Task: estimate the r2SCAN+rVV10 result for Ho-doped monoclinic Hf₀.₅Zr₀.₅O₂ (P21/c) with Ho on 18.8% of cation sites and charge-compensating vacancies on 4.69% of O sites (relaxed lattice parameters and positions (zero stress), one Hf₁₃Zr₁₃Ho₆O₆₁ SQS, no configurational averaging).
Answer: mean Z* of Ho 3.88 e, mean Z* of Hf 5.13 e, mean Z* of Zr 5.11 e and mean Z* of O -2.56 e